bare W(110) surface, reaction [C6H6N]* + MoF6 → F* + [C6H6N]MoF5* at a full inhibitor layer of aniline (bound by aniline → C6H6N* + ½ H2; 2.7 per nm²), 1.48 nm² cell, gas at 10 Pa by transition-state theory on rev-vdW-DF2//r²SCAN+rVV10 (remark: not checked against measurements; an unconfirmed saddle; the product can fall back, so it assumes a further step that takes 1 s; with estimated vibrations) → log10 of the net rate per site in s⁻¹, ignoring competing reactions (250 °C) -2.7, log10 of the net rate per site in s⁻¹, ignoring competing reactions (400 °C) -2.3, log10 of the net rate per site in s⁻¹, ignoring competing reactions (550 °C) -3.7
bare TiN(100), reaction MoO2Cl2 → MoO2Cl* + Cl* at a full inhibitor layer of benzaldehyde (bound by benzaldehyde → benzaldehyde*; 2.2 per nm²), 1.78 nm² cell by r²SCAN+rVV10 (remark: not checked against measurements; from a constrained structure, not a true saddle; the inhibitors move aside, over an unknown barrier) → transition-state energy (relative to the separated reactants) -2.88 eV, shift of the transition-state energy by the inhibitor (inhibited less uninhibited surface, each at its best site) 1.07 eV
bare Rh(111) surface, reaction HfCl4 → HfCl3* + Cl* at a full inhibitor layer of butanethiol (bound by BuSH → C4H9S* + ½ H2; 7.0 per nm²), 0.99 nm² cell, gas at 10 Pa by transition-state theory on optB88-vdW//r²SCAN+rVV10 (remark: not checked against measurements; a surface atom is drawn up, over an unknown barrier; from a constrained structure, not a true saddle; its electronic state is in doubt; r2SCAN+rVV10's magnetism here may be an artefact; the final products' energy is unknown; the top may be a constrained point on the way into the layer; with estimated vibrations) → log10 of the net rate per site in s⁻¹, ignoring competing reactions (150 °C) -59.3, log10 of the net rate per site in s⁻¹, ignoring competing reactions (250 °C) -48.1, log10 of the net rate per site in s⁻¹, ignoring competing reactions (350 °C) -40.4
Si(100)-(2×1), with one Cl on each dimer atom, reaction Cl* + Si3H8 → H* + SiH(SiH3)2Cl, 1.18 nm² cell by ωB97M-V//r²SCAN+rVV10 (remark: not checked against measurements) → reaction energy (from the separated reactants to the adsorbed products) -0.48 eV, reaction energy (from the separated reactants to the separated products) 0.02 eV, desorption energy of the gaseous product 0.50 eV
amorphous Si3N4 with 4.3 NH2 and 4.3 NH per nm², carrying the product of N-H* + MoO2(acac)2 → N-MoO2(acac)* + Hacac, reaction MoO2(acac)* + H2 → MoHO2* + Hacac, 2.33 nm² cell by r²SCAN+rVV10 (remark: one patch of a glass that a learned potential made; the precursor's own reaction is doubtful; the reference surface relaxed to a lower form; the slab has a lower form) → zero-point correction to the transition-state energy (relative to the separated reactants) 0.13 eV
a-HfO2 with a surface OH coverage of 6.7 per nm², reaction O-H* + ZnEt2 → O-ZnEt* + C2H6 (ZnEt2 = diethylzinc) at a full inhibitor layer of butanethiol (bound by BuSH + OH* → C4H9S* + H2O; 3.3 per nm²), less one molecule per cell,, 1.19 nm² cell, gas at 10 Pa by transition-state theory on HSE06-D3(BJ)//r²SCAN+rVV10 (remark: not checked against measurements; one patch of a glass that a learned potential made; with estimated vibrations) → Arrhenius activation energy of the reaction from the adsorbed state (250 °C) 0.49 eV, log10 of the rate constant of the reaction from the adsorbed state in s⁻¹ (250 °C) 7.4, log10 of the reverse rate constant in s⁻¹ (250 °C) -4.5, Arrhenius activation energy of desorption of the gaseous product (250 °C) 0.31 eV, log10 of the rate constant of desorption of the gaseous product in s⁻¹ (250 °C) 11.6, log10 of the reaction probability per collision (250 °C) -3.2
bare Ru(0001), reaction [C8H17S]* + Hf(NMe2)4 → NMe2* + [C8H17S]Hf(NMe2)3 (Hf(NMe2)4 = tetrakis(dimethylamido)hafnium) at a full inhibitor layer of 1-octanethiol (bound by OctSH → C8H17S* + ½ H2; 5.7 per nm²), less one molecule per cell,, 1.57 nm² cell, gas at 10 Pa by transition-state theory on optB88-vdW//r²SCAN+rVV10 (remark: not checked against measurements; from a constrained structure, not a true saddle; the reference layer relaxed to a lower form; with estimated vibrations) → log10 of the rate constant of the reaction from the adsorbed state in s⁻¹ (250 °C) -37.8
amorphous SiO2 with 4.1 OH per nm², reaction O-H* + MoO2Cl2 → O-MoO2Cl* + HCl at a full inhibitor layer of (dimethylamino)dimethyl(octyl)silane (bound by SiMe2(nOct)(NMe2) + H* → SiC10H23* + C2H7N; 2.8 per nm²), 1.45 nm² cell by optB88-vdW//r²SCAN+rVV10 (remark: not checked against measurements; an unconfirmed saddle; one patch of a glass that a learned potential made; the slab has a lower form) → transition-state energy (relative to the separated reactants) 1.54 eV, activation barrier (from the adsorbed state) 2.38 eV
NiSi(010) without adsorbates, in the Pnma convention that takes b as the shortest axis, reaction Hf(NMe2)4 → Hf(NMe2)3* + NMe2* (Hf(NMe2)4 = tetrakis(dimethylamido)hafnium) at a full inhibitor layer of aniline (bound by aniline → C6H6N* + H*; 2.7 per nm²), 1.13 nm² cell by rev-vdW-DF2//r²SCAN+rVV10 (remark: not checked against measurements; from a constrained structure, not a true saddle; the slab has a lower form) → transition-state energy (relative to the separated reactants) 1.78 eV, activation barrier (from the adsorbed state) 2.71 eV, shift of the transition-state energy by the inhibitor (inhibited less uninhibited surface, each at its best site) 3.81 eV
bare RuO2(110) surface versus an amorphous HfO2 surface with 6.7 OH per nm², initial uptake of tetrakis(dimethylamido)hafnium with no inhibitor, precursor at 10 Pa by transition-state theory on optB88-vdW//r²SCAN+rVV10 (no better than guessing on published processes) (remark: r2SCAN+rVV10 missed its lab check on sticking probabilities; first steps on ideal surfaces, not a film's selectivity; one patch of a glass that a learned potential made; this approach missed its lab check on selectivity; uptake on RuO2(110) may be too high) → log10 of the uptake rate on RuO2(110) over that on HfO2 (150 °C) 0.0, log10 of the uptake rate on RuO2(110) over that on HfO2 (250 °C) 0.0, log10 of the uptake rate on RuO2(110) over that on HfO2 (350 °C) 0.0
a-Al2O3:OH (7.2 per nm²) with Ru(chd)(CO)2* from the Ru(chd)(CO)3 → Ru(chd)(CO)2* + CO step, reaction Ru(chd)(CO)2* + H2 → Ru(chd)(CO)2(H2) (which leaves the surface), 1.11 nm² cell, gas at 10 Pa by transition-state theory on HSE06-D3(BJ)//r²SCAN+rVV10 (remark: not checked against measurements; one patch of a glass that a learned potential made; the saddle may be that of another motion; the slab has a lower form) → log10 of the net rate per site in s⁻¹, ignoring competing reactions (150 °C) -3.6, log10 of the net rate per site in s⁻¹, ignoring competing reactions (250 °C) -2.1, log10 of the net rate per site in s⁻¹, ignoring competing reactions (350 °C) -1.1, log10 of the net rate per site in s⁻¹, ignoring competing reactions (450 °C) -0.3
amorphous WO3 with 4.1 OH per nm² (a model of tungsten's native oxide), carrying the product of O-H* + Mo(NMe2)4 → O-Mo(NMe2)3* + HNMe2, H2 adsorbed, 1.46 nm² cell by r²SCAN+rVV10 (remark: one patch of a glass that a learned potential made; the precursor's own reaction is doubtful) → change in the cell's dipole moment on adsorption (positive if its positive end points outward) 0.00 e Å, zero-point correction to the adsorption energy 0.05 eV, harmonic entropy of adsorption (250 °C, 1 bar) -69 J/(mol K)
wurtzite CoO(0001) with 5.7 bridging OH per nm² (a model of cobalt's native oxide), reaction O-H* + Ru(tmm)(CO)3 → O-Ru(CO)3(tmm·H)* (Ru(tmm)(CO)3 = tricarbonyl(trimethylenemethane)ruthenium) at a full inhibitor layer of butylphosphonic acid (bound by BuPO3H2 → PC4H10O3* + H*; 2.8 per nm²), less one molecule per cell,, 1.40 nm² cell, gas at 10 Pa by transition-state theory on rev-vdW-DF2//r²SCAN+rVV10 (remark: not checked against measurements; the reference layer relaxed to a lower form; this method nearly closes the oxide's gap; with estimated vibrations) → Arrhenius activation energy of the reaction from the adsorbed state (250 °C) 1.43 eV, log10 of the rate constant of the reaction from the adsorbed state in s⁻¹ (250 °C) -0.8, log10 of the reverse rate constant in s⁻¹ (250 °C) 3.6, log10 of the forward rate per site in s⁻¹, ignoring the reverse reaction (250 °C) -7.3
bare Mo(110) surface, reaction MoF6 → MoF5* + F* at a full inhibitor layer of acetylacetone (enol) (bound by Hacac → C5H7O2* + ½ H2; 3.3 per nm²), 1.54 nm² cell by r²SCAN+rVV10 → reacting Mo-F distance at the transition state (shorter of two) 2.39 Å, reacting Mo-F distance at the transition state (longer of two) 2.47 Å
Cu2O(100) with 5.6 bridging OH per nm² (a model of copper's native oxide), carrying the product of MoCp2H2 → MoH(C5H5)2* + H*, H2 adsorbed, 1.43 nm² cell, gas at 10 Pa by transition-state theory on optB88-vdW//r²SCAN+rVV10 (remark: not checked against measurements) → log10 of the equilibrium fractional coverage by the intact molecule, ignoring reactions (250 °C) -7.0
bare Pt(111) surface, reaction [C5H4N]* + Ru(tmm)(CO)3 → [C5H4N]Ru(tmm)(CO)2* + CO (Ru(tmm)(CO)3 = tricarbonyl(trimethylenemethane)ruthenium) at a full inhibitor layer of pyridine (bound by pyridine → C5H4N* + ½ H2; 4.2 per nm²), 1.67 nm² cell, gas at 10 Pa by transition-state theory on rev-vdW-DF2//r²SCAN+rVV10 (remark: not checked against measurements; a structure isn't fully relaxed; from a constrained structure, not a true saddle; other bonds change too; the final products' energy is unknown; the top may be a constrained point on the way into the layer; with estimated vibrations) → log10 of the net rate per site in s⁻¹, ignoring competing reactions (150 °C) -32.4, log10 of the net rate per site in s⁻¹, ignoring competing reactions (250 °C) -26.6, log10 of the net rate per site in s⁻¹, ignoring competing reactions (350 °C) -22.6